Computed values

[HSE06] aluminum nitride (AlN), Al vacancy adjacent to a Hf substitutional on Al, charge +1, spin 3/2, about Cs symmetry, nucleus: Al with 4 N at 1.87 to 1.88 Å, 1.88 Å from the atom with the most spin, mean of 2 alike (remark: the ground state is unsure): quadrupole coupling eQVzz/h of ²⁷Al = 2.97 MHz, field-gradient asymmetry η = 0.78, net spin on the atom (in its Voronoi cell) = 0.000 electrons, net s spin on the atom (in its PAW sphere) = -0.003 electrons, net p spin on the atom (in its PAW sphere) = -0.005 electrons, net d spin on the atom (in its PAW sphere) = 0.004 electrons